Relaxed structures from a DFT study of a Si dangling bond (backed by three Si) near the interface of HfO2 on Si(001)

They can include metastable forms and reference structures, such as a clean host or a free molecule. Learned potentials proposed many of the starting structures, and made any amorphous part.

A reaction's end (H6Hf39NO90Si104, net moment 1 μB), relaxed in HSE06:
240
Lattice="10.8885 0 0 0 10.8885 0 -0.3885 -0.5417 31.6355" pbc="T T T"
O 1.306 9.329 0.182
O 1.174 4.122 0.294
Si 7.617 8.372 0.394
Si 0.152 10.473 0.414
Si 5.341 10.694 0.439
Si 2.398 3.063 0.554
Si 5.815 4.96 0.738
Si 10.863 5.173 0.666
Si 2.369 8.207 0.716
Si 7.423 3.166 0.767
Si 1.226 1.302 1.691
Si 9.307 9.468 1.697
Si 6.513 1.317 1.858
Si 9.29 4.014 1.934
Si 3.96 4.093 1.942
Si 6.676 6.783 1.906
Si 3.908 9.489 1.896
Si 1.123 6.728 1.992
Si 7.993 -0.039 3.12
Si 2.531 0.002 3.191
Si 10.709 2.586 3.152
Si 5.261 8.107 3.24
Si 10.601 8.136 3.208
Si 5.194 2.639 3.293
Si 2.57 5.423 3.289
Si 8.031 5.455 3.301
Si 9.335 1.286 4.547
Si 1.171 3.994 4.54
Si 1.133 9.504 4.525
Si 6.646 9.496 4.536
Si 3.853 1.298 4.641
Si 6.608 4.044 4.577
Si 3.893 6.787 4.636
Si 9.359 6.787 4.663
Si 5.268 -0.064 5.925
Si 10.675 -0.059 5.929
Si 7.981 2.668 5.909
Si 10.734 5.377 5.93
Si 2.491 8.148 5.925
Si 2.5 2.673 5.964
Si 5.248 5.393 5.959
Si 7.962 8.147 5.953
Si 1.137 1.306 7.296
Si 6.617 1.308 7.289
Si 3.877 4.032 7.319
Si 9.344 4.029 7.269
Si 1.176 6.749 7.307
Si 6.609 6.772 7.297
Si 3.883 9.477 7.275
Si 9.327 9.481 7.32
Si 2.522 -0.052 8.621
Si 10.683 2.677 8.647
Si 7.99 5.403 8.615
Si 5.222 8.109 8.642
Si 7.961 -0.05 8.673
Si 5.25 2.66 8.657
Si 2.526 5.395 8.685
Si 10.683 8.099 8.661
Si 3.858 1.295 10.003
Si 9.332 1.326 10.009
Si 1.149 4.021 10.032
Si 6.631 4.058 9.97
Si 9.326 6.73 10.027
Si 3.9 6.751 10.035
Si 1.185 9.466 9.985
Si 6.566 9.468 10.012
Si 10.722 -0.046 11.315
Si 7.987 2.724 11.333
Si 7.901 8.062 11.34
Si 5.197 -0.06 11.372
Si 2.51 2.645 11.377
Si 5.266 5.365 11.36
Si 10.698 5.386 11.404
Si 2.531 8.117 11.364
Si 6.55 1.407 12.612
Si 9.304 9.47 12.558
Si 3.912 3.988 12.706
Si 1.224 6.733 12.733
Si 1.164 1.276 12.759
Si 9.336 4.029 12.779
Si 6.575 6.702 12.78
Si 3.854 9.455 12.777
Si 7.951 0.019 13.77
Si 10.636 8.116 13.893
Si -0.157 2.665 14.12
Si 5.241 2.66 14.102
Si 2.622 5.365 14.065
Si 5.185 8.053 14.125
Si 2.517 -0.054 14.158
Si 7.936 5.339 14.152
Si 6.65 9.577 15.125
Si 9.195 1.292 15.266
Si 9.4 6.742 15.331
Si 1.047 9.413 15.347
Si 3.947 1.269 15.538
Si 1.299 3.999 15.455
Si 6.555 3.999 15.568
Si 3.902 6.666 15.616
Si 1.828 7.475 16.374
Si 8.104 8.339 16.382
Si 10.289 10.588 16.513
Si 0.227 5.735 16.551
Si 5.543 -0.029 16.718
Si 7.649 2.277 16.726
Si 2.916 2.935 16.852
Si 5.133 5.175 17.081
O 9.165 9.467 17.184
O 6.614 1.099 17.304
O 7.001 7.641 17.317
O 4.021 3.994 17.562
H 8.356 2.826 17.911
O 10.605 0.38 17.995
O 5.007 9.889 17.964
O -0.01 5.485 18.158
N 1.688 7.801 18.2
O 2.347 2.304 18.251
O 5.719 5.751 18.508
H 1.373 8.742 18.457
H 1.027 7.119 18.586
H 2.61 7.693 18.68
Hf 6 7.995 18.99
Hf 9.223 10.239 19.283
Hf 1.006 1.396 19.423
O 7.722 8.982 19.403
O 1.721 10.28 19.505
O 3.921 7.918 19.569
O 10.592 2.844 19.745
Hf 3.754 10.087 19.734
O 8.103 0.912 19.889
O 4.36 1.119 19.932
Hf 10.135 4.86 19.917
O 8.608 6.155 19.853
O 5.99 3.039 20.072
Hf 3.947 3.218 20.196
O 10.133 8.765 20.286
O 2.502 4.611 20.48
Hf 6.857 4.974 20.455
O 8.537 3.788 20.636
O 5.521 9.78 20.65
O 6.535 7.128 20.713
O 10.517 0.386 20.757
Hf 6.277 0.969 20.786
O 2.101 2.007 21.031
O 4.839 5.089 21.066
Hf 3.393 6.648 21.196
Hf 8.389 7.866 21.164
Hf 9.247 2.025 21.367
O 0.344 5.294 21.51
Hf 0.873 9.608 21.488
O 1.548 7.669 21.559
O 2.955 10.128 21.631
O 7.675 9.902 21.886
O 7.362 1.963 22.203
O 4.032 2.93 22.232
Hf 1.677 3.836 22.27
O 4.463 7.73 22.342
O 9.16 6.389 22.425
O -0.195 2.842 22.542
O 6.926 4.958 22.501
O 5.267 0.529 22.651
Hf 3.214 0.908 22.754
O 10.235 8.764 22.846
Hf 5.748 9.175 22.775
O 3.059 5.475 22.941
Hf 0.181 6.784 22.99
Hf 5.038 4.554 23.236
O 7.443 7.986 23.239
O 1.103 -0.207 23.264
O 9.269 0.784 23.4
O 2.053 2.298 23.67
Hf 8.663 9.776 23.717
Hf 7.867 6.033 24.027
Hf 0.232 1.513 24.094
Hf 6.815 1.512 24.116
O 0.886 5.071 24.051
O 1.662 7.758 24.338
O 5.97 3.251 24.403
O 6.722 10.381 24.401
O 3.333 -0.214 24.497
O 5.767 6.016 24.518
O 9.962 6.676 24.839
O 5.012 8.63 24.769
Hf 2.633 6.025 24.963
O 3.695 4.283 25.094
O 8.573 4.441 25.236
Hf 1.681 9.607 25.271
O 0.278 2.889 25.547
O 5.177 1.347 25.634
O 8.881 9.634 25.709
O 0.758 0.435 25.791
O 8.018 1.535 25.78
Hf 10.545 4.832 25.779
O 7.686 7.074 25.84
Hf 4.791 10.294 25.925
Hf 5.714 7.282 26.106
Hf 4.421 3.025 26.405
O 3.691 6.868 26.486
O 1.443 5.698 26.558
Hf 9.448 7.796 26.575
O 0.371 8.749 26.718
O 3.066 9.529 26.791
Hf 7.846 3.3 26.887
O 5.985 4.185 26.915
O 6.248 9.209 27.062
Hf 8.048 -0.129 27.334
O 2.555 2.712 27.348
Hf 0.522 1.849 27.367
O 9.826 3.417 27.37
O 9.93 6.018 27.517
O 9.857 0.521 27.869
O 4.532 0.315 27.97
O 7.145 1.698 28.05
Hf 2.402 6.696 28.14
O 6.149 6.738 28.116
O 8.945 8.927 28.214
O 1.465 0.242 28.557
O 3.728 5.287 28.665
Hf -0.04 9.747 28.705
O 4.775 2.947 28.779
O 7.863 4.332 28.755
Hf 3.143 9.955 28.834
Hf 5.894 4.892 28.903
Hf 10.154 4.655 29.034
O 1.657 8.485 28.996
O 0.582 3.003 29.088
O 6.957 -0.455 29.202
Hf 2.555 3.63 29.169
O 1.262 5.388 29.19
O 4.352 8.404 29.204
Hf 6.341 8.48 29.196
Hf 5.68 1.165 29.3
O 7.462 7.355 30.499
O 10.236 10.254 30.528
O 4.427 -0.062 30.64
O 2.783 2.441 30.76
O 5.37 4.84 30.811
H 7.238 2.284 30.917
O 9.803 5.122 30.921
H 2.634 6.991 31.195
O 6.06 9.001 31.582

A reaction's end (H6Hf39NO90Si104, net moment 1 μB), relaxed in HSE06:
240
Lattice="10.8885 0 0 0 10.8885 0 -0.3885 -0.5417 31.6355" pbc="T T T"
O 1.344 9.364 0.189
O 1.19 4.147 0.31
Si 7.645 8.399 0.404
Si 0.169 10.487 0.411
Si 5.38 10.728 0.452
Si 2.405 3.077 0.566
Si 5.841 4.975 0.741
Si 10.87 5.193 0.662
Si 2.402 8.233 0.712
Si 7.455 3.188 0.773
Si 1.236 1.321 1.694
Si 9.336 9.488 1.707
Si 6.546 1.346 1.873
Si 9.311 4.039 1.947
Si 3.981 4.112 1.938
Si 6.7 6.806 1.905
Si 3.939 9.517 1.893
Si 1.143 6.754 1.976
Si 8.026 -0.011 3.123
Si 2.557 0.027 3.183
Si 10.732 2.611 3.156
Si 5.288 8.135 3.235
Si 10.632 8.159 3.206
Si 5.222 2.669 3.293
Si 2.592 5.452 3.275
Si 8.055 5.485 3.302
Si 9.361 1.313 4.548
Si 1.198 4.025 4.532
Si 1.161 9.532 4.516
Si 6.674 9.524 4.53
Si 3.877 1.328 4.632
Si 6.632 4.076 4.573
Si 3.916 6.817 4.623
Si 9.387 6.816 4.659
Si 5.297 -0.031 5.913
Si 10.706 -0.03 5.92
Si 8.007 2.7 5.9
Si 5.273 5.426 5.946
Si 10.763 5.409 5.923
Si 2.52 8.181 5.912
Si 7.992 8.178 5.945
Si 2.53 2.707 5.952
Si 1.166 1.339 7.279
Si 6.645 1.342 7.279
Si 3.907 4.067 7.304
Si 9.369 4.062 7.256
Si 1.207 6.787 7.295
Si 6.635 6.804 7.281
Si 3.908 9.516 7.258
Si 9.358 9.514 7.308
Si 2.553 -0.01 8.607
Si 5.28 2.698 8.644
Si 10.711 2.709 8.627
Si 8.015 5.436 8.6
Si 10.716 8.139 8.65
Si 5.25 8.15 8.617
Si 7.996 -0.014 8.658
Si 2.561 5.434 8.667
Si 3.888 1.338 9.99
Si 9.367 1.36 9.997
Si 1.179 4.056 9.999
Si 6.661 4.09 9.962
Si 3.935 6.797 10.012
Si 9.357 6.764 10.002
Si 1.215 9.514 9.973
Si 6.595 9.504 9.984
Si -0.126 0.006 11.321
Si 5.231 -0.024 11.348
Si 8.025 2.761 11.327
Si 5.31 5.422 11.345
Si 7.932 8.1 11.314
Si 2.564 8.164 11.344
Si 2.54 2.7 11.36
Si 10.725 5.41 11.373
Si 9.325 9.508 12.535
Si 6.578 1.434 12.604
Si 3.915 4.075 12.685
Si 1.236 6.773 12.688
Si 1.2 1.355 12.763
Si 9.374 4.065 12.773
Si 6.634 6.739 12.775
Si 3.898 9.496 12.752
Si 7.987 0.056 13.79
Si 10.627 8.116 13.872
Si 5.307 2.79 14.041
Si 2.53 -0.036 14.12
Si 2.643 5.446 14.085
Si 5.236 8.098 14.102
Si -0.119 2.739 14.156
Si 8.003 5.376 14.17
Si 6.688 9.599 15.129
Si 9.246 1.325 15.282
Si 1.062 9.409 15.257
Si 9.47 6.763 15.383
Si 1.321 4.107 15.498
Si 6.606 4.037 15.571
Si 3.959 6.752 15.609
Si 3.556 0.925 16.033
Si 8.124 8.345 16.412
Si 1.992 7.682 16.526
Si 10.334 10.593 16.523
Si 7.661 2.284 16.741
Si 0.361 5.891 16.69
Si 5.561 -0.08 16.776
Si 2.896 3.018 16.937
H 2.657 0.204 17.042
Si 5.188 5.233 17.072
O 9.185 9.491 17.175
O 6.603 1.113 17.258
O 7.015 7.64 17.317
O 4.073 4.053 17.471
H 8.343 2.824 17.94
O 10.648 0.382 17.994
O 5.131 9.804 18.014
N 2.08 8.484 18.093
O 0.032 5.491 18.222
H 1.298 9.119 18.186
O 2.355 2.539 18.409
O 5.773 5.744 18.512
H 1.975 7.812 18.842
Hf 6.024 7.979 19.044
Hf 9.237 10.247 19.306
O 7.759 8.959 19.419
Hf 1.002 1.446 19.473
O 4 7.793 19.654
Hf 3.644 9.913 19.654
O 1.646 10.41 19.684
O 10.546 2.852 19.767
O 8.595 6.151 19.85
O 8.053 0.883 19.868
O 4.293 1.013 19.908
O 5.945 2.988 20.039
Hf 10.122 4.872 19.952
Hf 3.921 3.144 20.237
O 10.142 8.768 20.3
O 2.495 4.571 20.54
Hf 6.832 4.949 20.463
O 8.502 3.784 20.641
O 5.471 9.704 20.614
O 10.449 0.409 20.775
Hf 6.209 0.869 20.761
O 6.554 7.111 20.773
O 2.079 1.992 21.09
O 4.83 5.035 21.081
Hf 3.369 6.583 21.196
Hf 8.406 7.857 21.186
Hf 9.184 2.013 21.374
O 0.333 5.272 21.547
Hf 0.858 9.591 21.503
O 1.524 7.643 21.576
O 2.974 10.027 21.637
O 7.623 9.871 21.89
O 7.293 1.914 22.174
O 4.062 2.847 22.262
Hf 1.648 3.808 22.309
O 9.143 6.352 22.431
O 4.445 7.627 22.394
O 6.911 4.927 22.513
O 5.239 0.446 22.644
O -0.241 2.816 22.56
Hf 3.192 0.838 22.741
Hf 5.699 9.098 22.748
O 10.178 8.732 22.853
O 3.05 5.404 22.972
Hf 0.162 6.766 23.008
Hf 5.034 4.502 23.249
O 1.08 -0.241 23.268
O 7.425 7.961 23.268
O 9.21 0.764 23.414
O 2.03 2.243 23.68
Hf 8.61 9.748 23.729
Hf 7.841 6.008 24.028
Hf 0.201 1.48 24.093
Hf 6.783 1.476 24.09
O 0.867 5.043 24.069
O 6.019 3.24 24.427
O 1.64 7.722 24.359
O 6.675 10.348 24.433
O 3.305 -0.267 24.5
O 5.742 5.977 24.536
O 4.983 8.583 24.776
O 9.94 6.651 24.851
Hf 2.625 5.982 24.966
O 3.681 4.23 25.12
O 8.557 4.418 25.228
Hf 1.665 9.574 25.279
O 0.252 2.854 25.55
O 5.124 1.33 25.59
O 8.868 9.604 25.716
O 0.729 0.397 25.796
O 7.987 1.499 25.776
Hf 10.519 4.798 25.779
O 7.66 7.035 25.861
Hf 4.797 10.266 25.895
Hf 5.685 7.247 26.111
Hf 4.383 2.976 26.433
O 3.664 6.824 26.506
O 1.419 5.647 26.558
Hf 9.418 7.766 26.58
O 0.354 8.709 26.745
O 3.067 9.486 26.791
Hf 7.802 3.279 26.85
O 5.941 4.164 26.922
O 6.24 9.192 27.062
Hf 8.024 -0.138 27.32
Hf 0.489 1.819 27.367
O 2.513 2.684 27.364
O 9.781 3.377 27.364
O 9.908 5.984 27.52
O 4.511 0.317 27.948
O 9.836 0.485 27.875
O 7.117 1.694 28.035
Hf 2.334 6.646 28.129
O 6.116 6.725 28.133
O 8.914 8.894 28.225
O 1.445 0.209 28.557
O 7.834 4.32 28.745
O 3.678 5.274 28.701
Hf -0.058 9.716 28.7
O 4.738 2.937 28.788
Hf 3.135 9.922 28.798
Hf 5.861 4.875 28.895
Hf 10.088 4.615 29.028
O 1.661 8.45 28.999
O 0.532 2.969 29.097
O 6.954 -0.449 29.195
Hf 2.504 3.611 29.177
O 1.206 5.352 29.195
Hf 6.381 8.479 29.184
Hf 5.653 1.154 29.286
O 4.408 8.471 29.279
O 7.495 7.377 30.518
O 10.229 10.239 30.531
O 4.467 -0.002 30.68
O 2.767 2.433 30.769
O 5.386 4.844 30.817
H 7.285 2.305 30.934
O 9.78 5.107 30.925
H 2.666 7.013 31.195
O 6.107 9.039 31.624
